H-covered Ge(001)-2×1, reaction Si2H6(g) + H* → Si2H5* + H2(g) (exchange with a surface group; the molecule's Si atom gives one of its own H atoms to the leaving group, and takes the surface's) at a surface Ge atom, 2.56 nm² cell; transition-state theory on r²SCAN+rVV10 (remark: not checked against measurements); log10 of the rate of crossing the barrier in s⁻¹ (from the gas at 1 Torr, per free site, 300 °C): -12.6; log10 of the rate of crossing the barrier in s⁻¹ (from the gas at 1 Torr, per free site, 400 °C): -10.2; log10 of the rate of crossing the barrier in s⁻¹ (from the gas at 1 Torr, per free site, 500 °C): -8.4; log10 of the rate constant of crossing the barrier in s⁻¹ (from the adsorbed state, 300 °C): -4.9; log10 of the rate constant of crossing the barrier in s⁻¹ (from the adsorbed state, 400 °C): -2.1; log10 of the rate constant of crossing the barrier in s⁻¹ (from the adsorbed state, 500 °C): 0.0
hydrogen-terminated silicon (110) with one Si-H bond per top-layer atom, etch step Cl2(g) → Cl (on the site's neighbour Si) + Cl (on the site's own Si), with the surface's Si-Si parted (the first reaction of Cl2 near the Si-Si back bond of (*Si)(*SiH)2SiH), A_cell = 1.25 nm²; transition-state theory on HSE06-D3(BJ)//r²SCAN+rVV10 (remark: r2SCAN+rVV10 missed its lab check on barriers; another bond may react more easily); log10 of the rate of crossing the barrier in s⁻¹ (from the gas at 1 Torr, per free site, 25 °C): -8.2; log10 of the rate of crossing the barrier in s⁻¹ (from the gas at 1 Torr, per free site, 250 °C): -3.4; log10 of the rate of crossing the barrier in s⁻¹ (from the gas at 1 Torr, per free site, 600 °C): -0.8; log10 of the rate constant of crossing the barrier in s⁻¹ (from the adsorbed state, 25 °C): -1.7; log10 of the rate constant of crossing the barrier in s⁻¹ (from the adsorbed state, 250 °C): 4.3
α-cristobalite SiO2(101) at a hydroxyl coverage of 4.9 nm⁻² (one OH per silanol Si), reaction O-Sn(OMe)3* + NH3 → O-Sn(NH2)(OMe)2* + MeOH (co-reactant's ligand exchange; following O-H* + Sn(OMe)4 → O-Sn(OMe)3* + MeOH; the grafted Sn is bonded to one O and one OH of the surface), A_cell = 1.63 nm²; transition-state theory on RPBE//r²SCAN+rVV10 (remark: r2SCAN+rVV10 missed its lab check on barriers; the products lie above the transition state); log10 of the rate of crossing the barrier in s⁻¹ (from the gas at 1 Torr, per free site, 300 °C): 2.5; log10 of the rate of crossing the barrier in s⁻¹ (from the gas at 1 Torr, per free site, 400 °C): 2.4; log10 of the rate constant of crossing the barrier in s⁻¹ (from the adsorbed state, 100 °C): 8.4; log10 of the rate constant of crossing the barrier in s⁻¹ (from the adsorbed state, 200 °C): 9.3; log10 of the rate constant of crossing the barrier in s⁻¹ (from the adsorbed state, 300 °C): 10.0; log10 of the rate constant of crossing the barrier in s⁻¹ (from the adsorbed state, 400 °C): 10.4